DFT results

According to r2SCAN+rVV10, Mg₂ScSbN₄ (space group C2/c, no. 15) has a compression modulus of 179 GPa. According to r2SCAN+rVV10, LiRhZnSn (space group F4̄3m, no. 216) has a compression modulus of 120 GPa. According to r2SCANh, TlLa₃Mo₆O₂₄ (space group P1, no. 1) has a volume of 14.8 Å³/atom. At the r2SCAN meta-GGA level, SrY₄Si₃O₁₃(011) (space group P2₁/m, no. 11) shows a specific surface energy of 1.28 J m⁻².